Simulation summary

crystal; symmetry; theory; result
ordered Cd0.75Zn0.25Se0.5Te0.5; No. 156; vdW-DF2; lowest Γ-point phonon frequency excluding acoustic modes (imaginary reported as negative) 23.13 cm⁻¹
Ba4PbTeSe4; No. 87; GGA-PBEsol; "lowest Γ-point phonon frequency excluding acoustic modes (imaginary reported as negative) 33.89 cm⁻¹; mean clamped-ion dielectric constant 7.389; n∞ (orientational average) 2.718; Δn (ne − no) 0.407"